formula & symmetry & functional & electronic mean free path ℓ at T = 300 K calculated with r²SCAN [nm] \\
\hline
Nb-W compound Nb$_3$W & Fm$\bar{3}$m, no. 225 & phonons alone in r2SCAN, at 300 K & 5.0 \\